Computed values

| formula | system | theory | remark | result |
|---|---|---|---|---|
| bare (100) facet of ZrN | etch step *NH + HCl(g) → Cl (on 1 Zr) + *NH-H (HCl splitting its H-Cl bond; once the site has reacted with 1 HCl), 1.36 nm² cell | RPBE//r2SCAN+rVV10 | not checked against measurements | product energy with respect to the separated reactants -1.81 eV |
| dissociation of adsorbed SiH₃SiHSiH₃ into adsorbed SiH₃SiH and SiH₃ on the Si-terminated NiSi₂(111) surface | - | r2SCAN+rVV10//rev-vdW-DF2 | not checked against measurements | ΔE of reaction with adsorbates at infinite separation -0.39 eV |
| hydroxylated monoclinic ZrO2(-111), with 4.5 bridging OH per nm² | reaction O-H* + MoO2Cl2 → O-MoO2Cl* + HCl at a full inhibitor layer of acetylacetone (enol) (bound by Hacac + OH* → C5H7O2* + H2O; 3.0 per nm²), less one molecule per cell,, 1.33 nm² cell | optB88-vdW//r2SCAN+rVV10 | not checked against measurements; the reference layer relaxed to a lower form | ΔE_r for non-interacting reactants going to non-interacting products -1.11 eV |
| Mo(110) at a terrace loading of 8.0 F/nm² | etch step *MoF4 + *F → MoF5(g) (the Mo is an adatom, and takes F from the terrace), 1.12 nm² cell | RPBE//r2SCAN+rVV10 | not checked against measurements; the product is barely a minimum | surface reaction energy before product desorption 0.50 eV |
| amorphous WO3 with 4.1 OH per nm² (a model of tungsten's native oxide) | reaction O-H* + RuCpEt(CO)2 → O-Ru(C5H5)(CO)2* + C2H6 (RuCpEt(CO)2 = dicarbonyl(cyclopentadienyl)(ethyl)ruthenium), 1.46 nm² cell | optB88-vdW//r2SCAN+rVV10 | not checked against measurements; one patch of a glass that a learned potential made | final-state energy with products adsorbed, relative to reactants at infinite separation -2.03 eV; ΔE_r for non-interacting reactants going to non-interacting products -1.64 eV; desorption energy of the gaseous by-product 0.39 eV |
| fluorinated monoclinic HfO2(-111), with 18.3 F per nm² | ligand transfer F* + BBr3 → Br* + BFBr2, which hands Br to a top Hf atom (originally bonded to 5 F and 3 O), 1.31 nm² cell | ωB97M-V//r2SCAN+rVV10 | not checked against measurements; a surface atom is also pulled from its site; the product has a lower form; the starting site has a lower form; the surface is metastable, as it has a lower form | energy change of reaction, separated reactants to products after desorption 0.42 eV; product desorption energy 0.63 eV |
| *CH₃C(CH)CH₃ → *CH₃C(C)CH₃ + *H over Ru(101̄1) | - | rev-vdW-DF2 | not checked against measurements | ΔE of reaction with adsorbates at infinite separation -0.58 eV |
| the reaction COH* → OH* + C* on Ir(111) | - | r2SCAN+rVV10//rev-vdW-DF2 | not checked against measurements | ΔE of reaction with adsorbates at infinite separation 0.68 eV |
| SiN* → N* + Si* step on silicon-terminated CoSi₂(111) | - | RPBE//rev-vdW-DF2 | not checked against measurements; the surface itself rearranges | ΔE of reaction with adsorbates at infinite separation 0.87 eV |
| the reaction MoO* → Mo* + O* on Mo/N-terminated β-Mo2N(001) | - | rev-vdW-DF2 | this method puts whole depositions too far uphill | ΔE of reaction with adsorbates at infinite separation 0.79 eV |
| bare Cu(111) | reaction [C4H10O3P]* + Ru(tmm)(CO)3 → [C4H10O3P]Ru(tmm)(CO)2* + CO (Ru(tmm)(CO)3 = tricarbonyl(trimethylenemethane)ruthenium) at a full inhibitor layer of butylphosphonic acid (bound by BuPO3H2 → PC4H10O3* + ½ H2; 5.4 per nm²), less one molecule per cell,, 1.48 nm² cell | r2SCAN+rVV10 | not checked against measurements; the reference layer relaxed to a lower form | ΔE_r for non-interacting reactants going to non-interacting products 3.02 eV |
| reaction TaHCp2* → TaH(Cp)* + (Cp)* on Si-terminated TaSi2(10-12) | - | r2SCAN+rVV10//rev-vdW-DF2 | this method puts whole depositions too far uphill | ΔE of reaction with adsorbates at infinite separation -1.20 eV |
| Al(N(CH₃)₂)2Cl* → Al(N(CH₃)₂)2* + Cl* on the Al-terminated Al₃Ti(110) surface | - | RPBE//rev-vdW-DF2 | this method puts whole depositions too far uphill | ΔE of reaction with adsorbates at infinite separation 0.15 eV |
| amorphous HfSiO4 | reaction Si-O + H2O → Si-OH + H-O of one molecule with one Si-O bond, mean over 3 typical bonds | PBE0-D3(BJ) on r2SCAN+rVV10 geometries | the same calculation in r2SCAN+rVV10 missed its lab check on reaction energies; a learned potential made the glass; the search is unsure in glasses with a metal; at some sites the attacked bond doesn't fully break | net reaction energy E_rxn (reference: molecule in vacuum and empty glass matrix, negative values favorable) 0.22 eV |
| reaction CoCl₂* + Zn* → CoCl* + ZnCl* on the Co(0001) surface | - | rev-vdW-DF2 | this method puts whole depositions too far uphill | ΔE of reaction with adsorbates at infinite separation 0.36 eV |
| methylated a-SiO₂ (SiOCH model) with 2.8 Si-CH₃ and 1.4 OH per nm² | reaction O-H* + SiH2(NEt2)2 → O-SiH(NEt2)2* + H2 (SiH2(NEt2)2 = bis(diethylamino)silane), 1.45 nm² cell | r2SCAN+rVV10 | not checked against measurements; one patch of a glass that a learned potential made; the slab may have a lower form | final-state energy with products adsorbed, relative to reactants at infinite separation -1.88 eV; ΔE_r for non-interacting reactants going to non-interacting products -1.82 eV; desorption energy of the gaseous by-product 0.06 eV |